First-principles data

Compound & Space group & Method & Calculated electronic band gap [eV] \\
\hline
ordered K0.875Na0.125CaBiCl6 & P-3, trigonal & HSEsol & 5.13 \\